Compound, Space group, Case, Method, Remark, Surface energy [J/m2]
Co₂Pt₂NiAl, C2/m, "(010) surface, slab thickness = 5.5 Å", vdW-DF-cx, doubtful: it includes the strain energy of another functional's geometry, 2.57